Calculated properties

hydroxylated m-HfO₂(1̄11) slab with 2.3 singly coordinated and 2.3 bridge-bonded OH groups per nm² of surface, C atom (in C16H40N4Ta; bonded to 3 H and C; one of 9 alike) of reacted Ta(NtBu)(NEt2)3 (turned into C16H40N4Ta (with H from the slab, on O)), adsorption density 0.57 nm⁻²
functional: HSE06 ΔSCF on r²SCAN+rVV10 geometries
remark: its lab check passed, but had no case like this; other products may be lower
core-level C 1s binding energy (from the vacuum level of the adsorbate-free surface, calibrated to one measured line): 289.86 eV